Calculated properties

HSE06 gives Sr3Rh2O9 in R-3c a calculated least direct gap of 2.10 eV.

r2SCAN+U predicts that SrCeInBr6 in P-31c has an energy above hull of 38 meV/atom and a density of 3.80 g/cm³.

r2SCAN gives ScZn4Ga in P6/mmm a volume of 16 Å³ per atom.

r2SCAN predicts that Gd2B3C2 in Cmmm has an electrons per atom (filled shells, Gd 5d) of 1.9, a band centre from the Fermi level (filled shells, Gd 5d) of -3.28 eV, an electrons per atom (filled shells, Gd 4f) of 7.1, a band centre from the Fermi level (filled shells, Gd 4f) of -4.68 eV, an electrons per atom (filled shells, B 2p) of 2.3 and a band centre from the Fermi level (filled shells, B 2p) of -4.73 eV.

r2SCAN predicts that MgAg5Au4 in P-1 has a states at the Fermi level per eV per atom of its element (Ag 4d) of 0.040 and a states at the Fermi level per eV per atom of its element (Au 5d) of 0.074.

r2SCAN gives ScZr12In3 in P4/mmm an interband ε2 (0.5 eV) of 80, an interband ε2 (0.75 eV) of 72, an interband ε2 (1 eV) of 49, an interband ε2 (1.25 eV) of 40, an interband ε2 (1.5 eV) of 31 and an interband ε2 (2 eV) of 21.

r2SCAN gives YbPtSn in P-62m a wavelength (dip in reflectance) of 400 nm and a reflectance (dip in reflectance) of 40 %.

r2SCAN predicts that Sr3Pd2 in P4/mbm has a formation energy of -0.5 eV per atom.

HSE06 predicts that BaFe3(PO4)3 in Imma has a sizes of the largest moments within atomic spheres (Fe) of 4.10 μB.

r2SCAN predicts that M-fergusonite PrNbO4 has a mean Bader basin volume (Pr) of 16.3 Å³, a mean Bader basin volume (Nb) of 10.0 Å³ and a mean Bader basin volume (O) of 14.0 Å³.

r2SCAN+SOC gives Cs2PbMgBr6 in Fm-3m a valence spin splitting of 0.00 meV, a valence spin splitting coefficient α of 0.00 eV Å, a conduction spin splitting of 0.00 meV and a conduction spin splitting coefficient α of 0.00 eV Å.

r2SCAN predicts that LaPdAl in Pnma has a resistivity times mean free path along worst axis of 50.1 ×10⁻¹⁶ Ω m².

r2SCAN predicts that Mn2TiSn in Fm-3m has a states at the Fermi level per eV per atom of its element (Mn 3d) of 0.66, a states at the Fermi level per eV per atom of its element (Ti 3d) of 0.55, a states at the Fermi level per eV per atom of its element (Sn 5s) of 0.018 and a states at the Fermi level per eV per atom of its element (Sn 5p) of 0.27.

r2SCAN gives cubic Laves phase UAl2 a colour CIELAB (L*) of 81, a colour CIELAB (a*) of 0.00, a colour CIELAB (b*) of 0.00 and a colour CIELAB (C*) of 0.00.

r2SCAN+rVV10 predicts that C14H14Cl2Sn in C2/c has a field gradient Vzz (Sn) of -39.4 ×10²¹ V/m², a field gradient's asymmetry (Sn) of 0.29, a field gradient Vzz (Cl) of 16.0 ×10²¹ V/m², a field gradient's asymmetry (Cl) of 0.22, a quadrupole coupling size (Cl) of 31.7 MHz and a highest NQR line (Cl) of 16.0 MHz.

r2SCAN gives Rb2MgZnF6 in P4/mmm an electron effective mass of 0.54 electron masses.